Ta3VC4 (space group Pm-3m), at the lattice parameters of Hf3VC4 by DFT-PBEsol (remark: doubtful) -> elastic constant C11 518.6 GPa, largest spin moment on one atom 0.240 μB, Poisson's ratio (Hill average) 0.178, longitudinal speed of sound in a polycrystal 6.404 km/s
alpha-NaAsF6 by DFT-PBE (remark: doubtful: the cell is unstable against strain in DFT) -> elastic constant C11 -0.42 GPa, elastic constant C12 12.61 GPa, elastic constant C13 9.01 GPa, elastic constant C33 31.75 GPa, elastic constant C44 3.72 GPa
LiBiBr6 (space group R-3) by DFT-PBEsol -> elastic constant C11 19.29 GPa, elastic constant C12 12.12 GPa, elastic constant C13 13.05 GPa, elastic constant C33 24.89 GPa, elastic constant C44 1.26 GPa
TiGaP (space group P-62m) by MACE-MPA-0 (machine-learned potential) -> elastic constant C11 116.1 GPa, elastic constant C12 136.0 GPa, elastic constant C13 90.45 GPa, elastic constant C33 199.0 GPa, elastic constant C44 24.15 GPa
K (space group Im-3m) by PET-OMAD-S (machine-learned potential) -> elastic constant C11 1.26 GPa, elastic constant C12 6.15 GPa, elastic constant C44 3.11 GPa [experiment: C11 3.7 GPa (bcc, single crystal, 298 K), C12 3.14 GPa (cubic, single crystal, 295 K), C44 1.88 GPa (single crystal, 298 K, adiabatic)]
V2CO (space group P-6m2) by SevenNet-0 (machine-learned potential) (remark: doubtful: it relaxed to a cell whose proportions differ from the given one's by over 8%) -> elastic constant C11 118.1 GPa, elastic constant C12 288.1 GPa, elastic constant C13 143.4 GPa, elastic constant C33 434.6 GPa, elastic constant C44 2.10 GPa
LiFeO2 (space group R-3m) by DFT-PBEsol (remark: doubtful: the cell is unstable against strain in DFT) -> elastic constant C11 175.7 GPa, elastic constant C12 231.3 GPa, elastic constant C13 90.44 GPa, elastic constant C33 229.6 GPa, elastic constant C44 63.72 GPa
body-centered cubic Ti by DFT-PBE (remark: doubtful: the cell is unstable against strain in DFT) -> elastic constant C11 91.37 GPa, elastic constant C12 113.5 GPa, elastic constant C44 39.25 GPa
GeSiP2 (space group P3m1) by PET-OMat-S+D3(BJ) (machine-learned potential) -> elastic constant C11 139.4 GPa, elastic constant C12 33.58 GPa, elastic constant C13 3.05 GPa, elastic constant C33 36.35 GPa, elastic constant C44 -14.76 GPa
Li2CuAs (space group Fm-3m), on the lattice of Li2CuSb by PET-MAD-S 1.6 (machine-learned potential) -> elastic constant C11 7.26 GPa, elastic constant C12 37.41 GPa, elastic constant C44 42.05 GPa
fluorite-type CuAl2 (space group Fm-3m) by EAM (force field) -> elastic constant C11 121.6 GPa, elastic constant C12 83.70 GPa, elastic constant C44 -6.82 GPa
Au (space group Im-3m) by SevenNet-0 (machine-learned potential) -> elastic constant C11 113.9 GPa, elastic constant C12 131.5 GPa, elastic constant C44 22.10 GPa
CaCdO2 (space group P4/mmm) by CHGNet 0.3.0 (machine-learned potential) -> elastic constant C11 252.5 GPa, elastic constant C12 167.3 GPa, elastic constant C13 14.35 GPa, elastic constant C33 132.2 GPa, elastic constant C44 -4.40 GPa
Ag2In2Bi (space group P3m1) by PET-OMat-S (machine-learned potential) -> elastic constant C11 54.18 GPa, elastic constant C12 52.64 GPa, elastic constant C13 42.57 GPa, elastic constant C33 56.18 GPa, elastic constant C44 3.86 GPa
CsNaSnN2 (space group P-4m2) by PET-OMat-S (machine-learned potential) -> elastic constant C11 65.25 GPa, elastic constant C12 43.06 GPa, elastic constant C13 18.21 GPa, elastic constant C33 59.59 GPa, elastic constant C44 -2.56 GPa
fcc Ta by DFT-PBEsol (remark: doubtful: the cell is unstable against strain in DFT) -> elastic constant C11 108.6 GPa, elastic constant C12 250.2 GPa, elastic constant C44 51.49 GPa
Cu2AgIn (space group F-43m) by PET-OMat-S (machine-learned potential) -> elastic constant C11 93.42 GPa, elastic constant C12 97.16 GPa, elastic constant C44 39.34 GPa
bcc Fe, Fmmm input geometry by DFT-PBEsol (remark: doubtful) -> elastic constant C11 319.6 GPa, elastic constant C12 167.5 GPa [experiment: C11 237 GPa (α, single crystal), C12 136 GPa (bcc, single crystal, 300 K, adiabatic)]
Au2ClI (space group R-3m) by PET-OMat-S (machine-learned potential) -> elastic constant C11 53.26 GPa, elastic constant C12 52.96 GPa, elastic constant C13 38.82 GPa, elastic constant C33 54.46 GPa, elastic constant C44 -0.85 GPa
PtSi (space group Pm-3m), at the lattice parameters of CoSi by PET-OMat-S (machine-learned potential) -> elastic constant C11 711.1 GPa, elastic constant C12 716.8 GPa, elastic constant C44 162.0 GPa
Ba3C (space group P6_3/mcm) by MACE-MPA-0 (machine-learned potential) -> elastic constant C11 19.45 GPa, elastic constant C12 6.80 GPa, elastic constant C13 0.56 GPa, elastic constant C33 44.74 GPa, elastic constant C44 -0.58 GPa
Re2CoSi (space group F-43m) by PET-OMat-S (machine-learned potential) (remark: doubtful: the cell is unstable against strain in DFT) -> elastic constant C11 262.5 GPa, elastic constant C12 265.0 GPa, elastic constant C44 77.61 GPa
In2Al3N2As3 (space group R3m) by MACE-MPA-0 (machine-learned potential) -> elastic constant C11 45.72 GPa, elastic constant C12 99.46 GPa, elastic constant C13 62.85 GPa, elastic constant C33 147.4 GPa, elastic constant C44 20.45 GPa
Ag2Co7Sn2Bi (space group P3m1) by SevenNet-0 (machine-learned potential) -> elastic constant C11 190.6 GPa, elastic constant C12 136.5 GPa, elastic constant C13 96.61 GPa, elastic constant C33 161.4 GPa, elastic constant C44 10.03 GPa